Computed values

gas-phase silylation TS for MoBr4 + SiH2Cl2 → Mo(SiHCl2)Br3 + HBr, via the spin-triplet route by ωB97X-V → H···Br separation in the nascent bond 1.70 Å, Mayer bond order of the forming H-Br bond 0.41
hexagonal germania, Al at the Ge position by HSE06 (remark: not checked against measurements) → classical barrier for electron capture by multiphonon emission at a center of charge 0 1.61 eV
Si3N4 on polar Al0.25Ga0.75N surfaces, N atom (bonded to 3 Si at 1.66 to 1.76 Å; 5.3 Å from the defect's centre; 5.4 Å into the amorphous Si3N4 from the interface at the metal face (0001) of Al0.25Ga0.75N) at an N vacancy (charge -1; 3.7 Å into the amorphous Si3N4 from the interface at the N face (000-1) of Al0.25Ga0.75N) in a stack by HSE06 ΔSCF (remark: atoms' shifts narrowly missed their lab check; one small model of the interface; includes this model's interface dipole) → ΔEB(N 1s) with respect to the mean EB inside the Al0.25Ga0.75N without the defect 0.30 eV
the reaction SiH2OC(CH3)(CHC(CH3)(O))* → acac* + SiH2* on Ir(100), acac: acetylacetonate by harmonic transition-state theory on r²SCAN+rVV10//rev-vdW-DF2 (remark: the same calculation in rev-vdW-DF2 missed its lab check on barriers; the saddle is mainly another motion than the bond's breaking; further bonds break past the saddle) → log10(kf/s⁻¹) at 200 °C 11.0, log10(kf/s⁻¹) at 300 °C 11.3, log10(kf/s⁻¹) at 400 °C 11.6, common logarithm of the rate constant of the back reaction in s⁻¹ per site, at 300 °C and unit coverages 10.3
the gas-phase ligand exchange BBr3 + Al(N(CH3)2)3 → BBr2N(CH3)2 + Al(N(CH3)2)2Br by ωB97X-D3(BJ) → B–Br bond distance (reacting bond, first reactant) 1.89 Å, B–Br Mayer bond order in the first reactant (reacting bond) 1.38, Hirshfeld atomic charge on boron in reactant 1 0.09 e, length of the reacting Al–N bond in the second reactant 1.78 Å, second-reactant Mayer bond order for the Al–N bond that undergoes reaction 1.11, Hirshfeld charge on Al in the second reactant 0.58 e
a single Nb adatom on Rh(110) by PBEsol (remark: the adatom is metastable, as it's lower once it enters or rearranges the surface) → distance to the closest Rh atom at the energetically most favorable site 2.45 Å, height above the topmost atom of the clean surface at the most stable adsorption site 1.18 Å, Bader charge in the most favourable adsorption site 1.05 e, absolute value of the Hirshfeld-projected spin moment on the adatom, most stable site 0.00 μB
cubic niobium monocarbide (space group Fm-3m, cubic), Au at the Nb position by RPBE on r²SCAN geometries (remark: not checked against measurements; the ideal crystal is unstable in this method) → dissolution energy of Au with elemental bulk Au and Nb as reference states 6.61 eV
cubic gallium(III) arsenide (space group F-43m, cubic), Au substituting for Ga at the Ga-core 60° perfect dislocation, Burgers vector 1/2⟨110⟩, line along ⟨110⟩, glide plane (111), core structure: glide set, with a 5/7 ring and a single period, one defect per 16.0 Å of line by HSE06 on r²SCAN geometries (remark: the same calculation in r2SCAN missed its lab check in Si) → defect–dislocation binding energy for q = 0, positive for attraction 1.80 eV
4H-SiC (space group P63mc), Mg on Si's site next to interstitial F, on the quasi-cubic site of Si, net spin 2 μB at charge +1 and 1 μB at charge 0 by HSE06 (remark: the spin is unsure; the carrier changes its orbital on the way; such barriers missed their lab check, and real ones can be far lower) → classical barrier for hole capture at charge state 0 (configuration-coordinate diagram) 0.03 eV, non-radiative hole-capture barrier by Marcus theory, starting from charge state 0 0.01 eV
decomposition of chemisorbed or physisorbed SiCl3F to surface-bound SiCl3 and F on Si/Ti-terminated Ti5Si3(0001) by RPBE//rev-vdW-DF2 (remark: the program warned about an electronic state; the barrier may be too low, as DFT didn't follow the whole path) → activation barrier relative to the adsorbed reactant 0.25 eV, ETS relative to the gas-phase reactant -0.77 eV
MgO(111) (hydroxylated, bridging OH: 13.1 nm⁻²), surface O atom (bonded to H and 3 Mg, and to Zr of the adsorbate; donating an H bond to Cl; 0.2 Å above the adsorbate-free surface's top heavy atom; one of 3 alike) beside intact adsorbed ZrCl4, adsorbate coverage of 1.09 per nm² by r²SCAN on r²SCAN+rVV10 geometries → ground-state Bader charge of O -1.44 e, O Bader charge (core-hole state, incl. hole charge) -1.11 e, difference between the highest and lowest initial-state O 1s shifts of like atoms 0.06 eV
amorphous phase of In-Ga-Zn-O with 2:1:3 cation stoichiometry, O atom (bonded to 1 In, 1 Ga and 1 Zn; 3.60 Å from the defect) at interstitial H (charge -1; as a hydroxyl; nearest metals Zn at 2.3 Å, Zn at 2.4 Å, Zn at 2.5 Å, Zn at 2.6 Å and In at 2.8 Å) by r²SCAN (remark: not checked against measurements; a learned potential made the glass; metals trap two of the electrons, and in HSE06 such forms are almost never as stable as charge +1; includes a lasting rearrangement of the glass; without the cell's charged background, about 0.2 eV higher per unit of positive charge; with the core hole its sign may differ) → initial-state O 1s core-level binding energy shift relative to the O average in the defect-free film -0.01 eV, O 1s binding energy shift in the initial-state approximation, relative to the same atom without the defect -0.06 eV
cassiterite (stannic oxide), Sc at the Sn position, total spin moment of 2 μB in the +1 charge state and 1 μB in the 0 charge state by HSE06 (remark: the carrier changes its orbital on the way; from an extrapolated curve; such barriers missed their lab check, and real ones can be far lower) → classical electron trapping barrier from configuration-coordinate potential energy curves, defect charge +1 before capture 0.28 eV, Marcus barrier height for electron trapping at the defect with charge +1 0.38 eV, classical barrier for hole capture at charge state 0 (configuration-coordinate diagram) 0.16 eV, non-radiative hole-capture barrier by Marcus theory, starting from charge state 0 0.16 eV
amorphous In-Zn oxide (In:Zn = 1:1), In atom (neighbours O at 2.12, 2.17, 2.19, 2.20, 2.22 and 2.36 Å; nearest metal Zn at 3.02 Å), defect-free, quenched sample 6 by LAK ΔSCF on r²SCAN geometries (remark: not checked against measurements; a learned potential made the glass) → In 3d binding energy relative to the average for indium in the defect-free film -0.05 eV
amorphous In-Ga-Zn oxide (In:Ga:Zn = 1:2:1), In atom (bonded to 6 O; 3.60 Å from the defect) at interstitial H (charge -1; as H on metal; nearest metals In at 1.7 Å, Ga at 2.5 Å, Ga at 3.1 Å, Ga at 3.1 Å and In at 3.2 Å) by r²SCAN (remark: not checked against measurements; a learned potential made the glass; usually not the lowest form at this charge; without the cell's charged background, about 0.2 eV higher per unit of positive charge; with the core hole its sign may differ) → initial-state In 1s core-level binding energy shift relative to the In average in the defect-free film 0.09 eV, In 1s binding energy shift in the initial-state approximation, relative to the same atom without the defect -0.08 eV
acetylacetone (enol) adsorbed on TiN(111), with a full layer of F in the places of the next N, associative (non-dissociative) adsorption at 1.08 nm⁻² by r²SCAN+rVV10 (remark: not checked against measurements; an idealized termination) → energy of adsorption, negative when adsorption is favorable -0.56 eV
amorphous phase of In-Ga-Zn-O with 1:4:1 cation stoichiometry, In atom (bonded to 6 O; 2.76 Å from the defect) at interstitial H (charge -1; as a hydroxyl; nearest metals Ga at 2.5 Å, Ga at 2.6 Å, In at 2.8 Å, Ga at 2.8 Å and Ga at 3.6 Å) by LAK on r²SCAN geometries (remark: such values missed their lab check, which had only other elements; a learned potential made the glass; metals trap two of the electrons, and in HSE06 such forms are almost never as stable as charge +1; the sign means little, as η is near 1) → ¹¹⁵In quadrupole coupling C_Q (eQV_zz/h) -156 MHz
amorphous In-Ga-Zn oxide (In:Ga:Zn = 1:3:6), Ga atom (bonded to 4 O; 3.72 Å from the defect) at an O vacancy holding one H (charge -1; as H on metal; the missing O was bonded to 1 Ga and 3 Zn; nearest metals Zn at 1.5 Å, Ga at 1.7 Å, Zn at 2.0 Å, Zn at 2.3 Å and Ga at 3.4 Å) by LAK on r²SCAN geometries (remark: such values missed their lab check; a learned potential made the glass; metals trap two of the electrons, and in HSE06 such forms are almost never as stable as charge +1) → ⁷¹Ga NMR quadrupolar coupling parameter C_Q 20.1 MHz
reaction Mo(N(CH3)2)4* → Mo(CH3NCH2)(N(CH3)2)3* + H* on Si-terminated tetragonal MoSi2(112) precovered with 4.8 H per nm², A = 1.65 nm² by rev-vdW-DF2 (remark: the surface itself rearranges) → transition-state C–H bond length for the bond being broken 1.62 Å, ν_imag of the transition state (magnitude, slab frozen) 754 cm⁻¹, q_Bader(ads) at the TS -0.74 e, ΔZPE‡ (forward) -0.20 eV
c-boron nitride, Mn at the B position by DD-RSH-CAM → nearest-neighbour Mn–N distance, charge state -1 1.85 Å, distance of the Mn atom from the lattice site, charge -1 0.00 Å
hydroxylated α-cristobalite SiO2(101) (single silanols, 4.9 OH/nm²), reaction O-Si(OH)(OEt)2* + H2O → O-Si(OH)2(OEt)* + EtOH (co-reactant's ligand exchange; following O-H* + Si(OEt)4 → O-Si(OEt)3* + EtOH and then O-Si(OEt)3* + H2O → O-Si(OH)(OEt)2* + EtOH; the grafted Si is bonded to one O of the surface), simulation cell of area 1.63 nm² by RPBE//r²SCAN+rVV10 (remark: r2SCAN+rVV10 missed its lab check on barriers; a higher saddle may lie on the way) → ΔE‡ relative to the adsorbed reactants 1.36 eV, barrier height measured from the separated reactants 1.07 eV, backward activation energy from the adsorbed product complex 1.43 eV
adsorbate-free Pt(111), Cl atom (bonded to 3 Pt of the surface) of the adsorbed product of the step MoOCl4 → MoOCl3* + Cl*, adsorbate coverage of 0.94 per nm² by PBEsol ΔSCF on r²SCAN+rVV10 geometries (remark: not checked against measurements; the program warned about the relaxation's electronic state; the product may have lower forms) → Cl 2p3/2 BE shift (after adding the work function of the surface without adsorbates, reference: Cl attached to Mo in MoOCl4 vapor) -1.45 eV
insertion channel of the gas-phase SiHCl + NbCl5 reaction leading to Nb(SiHCl2)Cl4 by ωB97X-D3(BJ) (remark: an atom bridges the metal and another atom in the product) → Hirshfeld charge of the niobium atom in the product 0.60 e, Hirshfeld charge of the silicon atom in the product 0.19 e
silicon dangling bond back-bonded to three carbon atoms near the interface of SiO2 with the (1-100) face of 4H-SiC, 0.2 Å into the 4H-SiC from interface 1, total charge 0, reaction: Si• + HF → Si-F + H by HSE06 (remark: one path at one site in one model; the released atom ends up bonded, not free; the products have a lower arrangement; not checked against measurements) → energy of the final state with respect to the neutral dangling bond plus free HF -0.21 eV
Al4Sb3As (space group P-43m), interstitial Co, an ordered alloy, in the growth that favours it most, with chemical potentials relative to the elements of -0.6 eV for Co by r²SCAN+rVV10 with HSE06 band edges (remark: a lower state may be missing; not checked against measurements) → defect formation energy of the +2 charge state for EF at the valence band edge 1.67 eV, defect formation energy of the +1 charge state for EF at the valence band edge 1.15 eV, defect formation energy of the 0 charge state for EF at the valence band edge 2.53 eV, defect formation energy at mid-gap 1.86 eV
one Mn atom on free-standing pristine monolayer 1H-WSe2, at 6% biaxial tension by rev-vdW-DF2 on r²SCAN+rVV10 geometries (remark: not checked against measurements; assumes that the spin changes freely) → out-of-plane migration barrier through the layer, starting at the deepest site 1.69 eV
8-formula-unit perovskite CaTiO3 cell containing 1 Sc in place of Ti and 1 H on interstitial sites, lowest-energy config. found, stress = 0, SG P1, pseudocubic a ≤ b ≤ c, single domain, 0 K, const. strain by PBEsol (remark: the same calculation in r2SCAN+rVV10 missed its lab check; the cell is polar, so this may be a frozen ferroelectric's response; r2SCAN+rVV10 overestimates undoped CaTiO3's permittivity) → smallest eigenvalue of the static dielectric tensor 50.3, middle principal value of the diagonalised static permittivity tensor 95.7, static dielectric constant εs (largest principal component) 201
silicon, substitutional Bi dopant next to a substitutional Au dopant, charge -1, spin 1/2, about C1 symmetry, nucleus: Au with 3 Si at 2.35 to 2.38 Å and 1 Bi at 2.78 Å, part of the defect, 2.38 Å from the atom with the most spin by HSE06 → site spin magnetisation (Voronoi-cell integration) 0.184 electrons, local s-channel spin population (PAW-sphere projection) -0.004 electrons, p-projected spin magnetization within the atom's PAW sphere 0.086 electrons, d-projected spin magnetization within the atom's PAW sphere 0.041 electrons
the reaction Al(CH3)3Cl* + NiCl* → Al(CH3)2Cl* + Ni(CH3)Cl* on Al-terminated NiAl(100) by r²SCAN+rVV10//rev-vdW-DF2 (remark: this method puts whole depositions too far uphill; a bond is so stretched that an adsorbate may be little more than its pieces) → reaction energy for separately adsorbed reactants and products -0.68 eV
bare Cu(111), reaction Si2H6 → SiH3* + SiH3* (dissociative adsorption), 0.88 nm² cell by transition-state theory on rev-vdW-DF2//r²SCAN+rVV10 (remark: r2SCAN+rVV10 missed its lab check on barriers; the saddle may be that of another motion) → log10 of the rate coefficient in s⁻¹ for crossing the barrier out of the adsorbed state at 100 °C 11.4, log10 of the rate coefficient in s⁻¹ for crossing the barrier out of the adsorbed state at 200 °C 11.7, log10 of the rate coefficient in s⁻¹ for crossing the barrier out of the adsorbed state at 300 °C 11.9, log10 of the rate coefficient in s⁻¹ for crossing the barrier out of the adsorbed state at 400 °C 12.0
Ag/Au(111) (single adatom, 1.5% biaxial tensile strain) by transition-state theory on r²SCAN+rVV10 (remark: not checked against measurements; only a scale, as the barrier is under 3 kT) → hop frequency per pathway in the easiest direction at 100 °C 9.7e+10 s⁻¹, hop frequency per pathway in the easiest direction at 250 °C 2.2e+11 s⁻¹, hop frequency per pathway in the easiest direction at 400 °C 3.5e+11 s⁻¹
the aqueous oxidation of the Ge-Si bond of Ge(SiH3)(OH)2-SiH3 (a cluster model of SiGe) by H2SO5, 3 further explicit waters, etchant at 1 mol/L, its parts already together, multistep oxidation by r²SCAN-D4/SMD//B3LYP-D4 (remark: this method missed its lab check) → Gibbs free energy of the reactant complex relative to the separated reactants at 25 °C -4.3 kJ mol⁻¹